Compound & Symmetry & Case & Functional & Remark & E$_{form}$ [eV atom⁻¹] & expt. \\
\hline
Hg$_{4}$CdSeTe$_{4}$ & I$\bar{4}$ & - & PBE & - & -0.26 & - \\
ZrTiO4 & P-3m1 & - & PBE+D3(BJ) & - & -3.01 & ZrTiO4 (Pbcn): formation enthalpy = -2024.1 kJ/mol (298 K) \\
KLaAu$_{4}$O$_{8}$ & I$\bar{4}$ & - & PBE+D3 & doubtful: it includes the strain energy of another functional's geometry & -1.01 & - \\
Al$_{4}$PN$_{3}$ & P$\bar{4}$3m & - & PBE & - & -0.96 & - \\
LiLaIn6 & P4/mmm & - & PBEsol & - & -0.32 & - \\
Rb$_{2}$SrSnIBr$_{5}$ & Pmmm & - & LAK & doubtful: it includes the strain energy of another functional's geometry & -1.78 & - \\
V$_{2}$H & C2/m & - & PBE & - & -0.15 & - \\
Ru$_{2}$Pd$_{2}$Si$_{3}$Ge & Pm & - & PBE & - & -0.54 & - \\
Ge$_{2}$InSbSe$_{5}$ & R3m & - & MACE-MPA-0 (machine-learned potential) & doubtful: it includes the strain energy of another functional's geometry & -0.30 & - \\
LaGaO$_{3}$ & I4/mcm & - & SevenNet-l3i5 (machine-learned potential) & - & -2.67 & - \\
NiSnV$_{2}$O$_{8}$ & C2/m & - & PBE & - & -1.91 & - \\
GeSb$_{2}$Se$_{2}$Te$_{2}$ & R3m & - & SCAN & doubtful: it includes the strain energy of another functional's geometry & -0.13 & - \\
PbSiBi2 & R3m & - & r2SCAN+rVV10 & - & 0.36 & - \\
LiBiO$_{2}$ & R$\bar{3}$m & - & PBE+D3(BJ) & - & -1.35 & - \\
CoPtNi$_{2}$ & R$\bar{3}$m & - & PET-OMat-S (machine-learned potential) & - & 0.01 & - \\
TaCrRu$_{2}$N$_{4}$ & P3m1 & - & SevenNet-l3i5 (machine-learned potential) & - & -0.06 & - \\
SbB$_{2}$P$_{3}$ & Cmcm & - & rev-vdW-DF2 & - & 0.27 & - \\
SiSn & P63/mmc & - & LDA & - & 0.32 & - \\
Sn$_{4}$PbGe$_{3}$ & Pm & - & PBE & - & 0.08 & - \\
Gd$_{6}$Rh$_{12}$PdHg$_{4}$ & Im$\bar{3}$m & - & PBE+U & - & -0.41 & - \\
ordered GeSe$_{0.5}$Te$_{0.5}$ & R$\bar{3}$m & - & SCAN & doubtful: it includes the strain energy of another functional's geometry & -0.09 & - \\
Ti2Pd2AlP & R3m & - & PBEsol & doubtful: it includes the strain energy of another functional's geometry & -0.62 & - \\
CuFePt$_{2}$F$_{12}$ & P$\bar{1}$ & - & PBEsol & - & -1.52 & - \\
ordered Ga$_{1.5}$Al$_{0.5}$O$_{3}$ & R3 & - & PBE & - & -2.09 & - \\
PbGe2SnTe5 & P3m1 & P3m1 order with 30% unlike pairs & rev-vdW-DF2 & - & -0.15 & - \\
FeTi$_{2}$P$_{2}$Cl$_{2}$ & Cm & - & r2SCAN & doubtful: it includes the strain energy of another functional's geometry & -0.86 & - \\
Ga$_{3}$AlSb$_{3}$As & Amm2 & - & PBE & - & -0.20 & - \\
Ta$_{2}$Nb$_{4}$C$_{3}$ & Cm & - & MACE-MPA-0 (machine-learned potential) & - & -0.56 & - \\
ZrTiTa$_{4}$Si$_{12}$ & P2 & - & PBEsol & - & -0.62 & - \\
SnNiF$_{4}$ & C2/c & - & PBE+U & - & -2.40 & - \\
CaAl$_{2}$HfO$_{6}$ & Imm2 & - & PW91 & doubtful: it includes the strain energy of another functional's geometry & -3.22 & - \\
Cu$_{2}$MgHfO$_{4}$ & P$\bar{3}$m1 & - & PBE & - & -1.77 & - \\